Calculated properties

Within TASK, Ge3Pb4C3 in R3m is found to have a calculated VBM–CBM gap of 0.00 eV.
Within HSE06+D3(BJ), C16H24B2P2 in P-1 (at 1 GPa) is found to have a me* of 2.11 mₑ.